Formula, System, Method, Remark, IR band intensity per simulation cell (electric field along the surface normal) [km/mol]
Q³ α-cristobalite SiO₂(101) surface (4.9 SiOH nm⁻²), "band of the Si-O stretch of O bonded to Hf and Si (mixed with the Hf-O stretch of O bonded to Hf and Si; one mode per cell) at the reacting site after the step O-HfCl3* + H → O-HfCl2* + HCl (earlier: HfCl4 binds at O-H and loses Cl as HCl), 1.6 nm² cell", GGA-PBEsol, not checked against measurements; the product may have lower forms, 200